Calculated properties

Crystal; Space group; System; Theory; Remark; Result
L12 InAg3; -; under an applied pressure of 2.5 GPa; LDA; -; average v_F 12.66 10⁵ m/s
CsCl-type AuLu; -; -; PET-OMAD-S (machine-learned potential); without LO-TO splitting; highest optical phonon frequency at Γ 80 cm-1
AlNi; P4/mmm; lattice parameters set to NiCu values; GGA-PBEsol; -; "ρ × λ (directional average) 8.468 10⁻¹⁶ Ω m²; in-plane ρ_0 × λ (⊥ c) 11.67 10⁻¹⁶ Ω m²; (ρλ)_c 5.469 10⁻¹⁶ Ω m²"
B2AlAs3; I-4m2; -; rSCAN; -; average volume per atom 16.5 Å³/atom
zinc-blende BeSe; -; -; GFN1-xTB (tight binding); -; average volume per atom 17.0 Å³/atom
Pd3Ru; Pm-3m; -; GGA-PBEsol; -; "v_L (polycrystal) 5.486 km s⁻¹; transverse sound velocity v_t of the polycrystalline aggregate 2.839 km s⁻¹; Debye temperature Θ_D from the average sound velocity 390.7 K"
WZrC2; P-6m2; -; GGA-PBEsol; -; "DOS near E_F (about ±0.2 eV) 0.176 states/eV per atom; average v_F 5.021 10⁵ m/s; shear modulus (VRH average) 158.5 GPa; Young's modulus (Voigt–Reuss–Hill average) 406.0 GPa; elastic tensor component C11 551.7 GPa; elastic tensor component C12 194.2 GPa"
AuScSi; F-43m; -; PET-OMAD-S (machine-learned potential); -; "shear modulus (VRH average) 44.31 GPa; Young's modulus (Voigt–Reuss–Hill average) 118.7 GPa; elastic tensor component C11 161.0 GPa; elastic tensor component C12 103.5 GPa; elastic tensor component C44 59.20 GPa; ν_H 0.339"